Calculated properties

[PET-MAD-S 1.6+D3(BJ) (machine-learned potential)] LuOBr (P4/nmm): mean κ_lat (T = 300 K) = 6.724 W/(m·K), κL (⊥ c, 300 K) = 9.687 W/(m·K), c-axis phonon thermal conductivity κph at room temperature = 0.799 W/(m·K), average lattice thermal conductivity of the isotopically pure crystal at room temperature = 6.796 W/(m·K)
[rVV10] GeBi2Te4 (R-3m): calculated band gap = 0.5 eV; vs measured: band gap 0.23 eV
[GGA-PBEsol] Nowotny–Juza LiZnN, under uniaxial strain of +0.5% in the [111] direction (remark: without LO-TO splitting): highest optical phonon frequency at Γ = 483 cm^-1
[r²SCAN] TaV4W (F-43m): ρ(300 K) = 11 μΩ·cm
[GGA-PBEsol] Sc3AlO (Pmmm): isotropic aggregate VP = 6.868 km s⁻¹, shear sound speed (polycrystalline) = 3.830 km s⁻¹, θD^el = 496.6 K
[GGA-PBEsol] Na2TlInBr4 (P2/m): mean atomic volume = 30 Å³ per atom
[PET-MAD-S 1.6 (machine-learned potential)] HfV2C2 (R-3m): bulk modulus B0 = 193 GPa
[MACE-MPA-0 (machine-learned potential)] RbK4CuO2Te (P4/mmm): isotropic shear modulus μ (Hill approximation) = 8.51 GPa, Hill-averaged Young's modulus = 22.53 GPa, elastic modulus C11 = 37.96 GPa, elastic modulus C12 = 10.29 GPa, elastic modulus C13 = 12.98 GPa, elastic modulus C33 = 43.98 GPa
[BEEF-vdW] V3PtN (Pm-3m) (remark: without LO-TO splitting): highest optical phonon frequency at Γ = 696 cm^-1
[r²SCAN+rVV10] ZrWGeS6 (P3m1): lowest zone-center optical phonon frequency (negative if imaginary) = 26.41 cm^-1
[MN15-L] Au2HgSiTe4 (I-42m): calculated band gap = 0.0 eV
[HSEsol] InAlSb2 (R3m), +1.6% uniaxial strain along [11-20], other dimensions held: calculated minimum direct band gap = 0.816 eV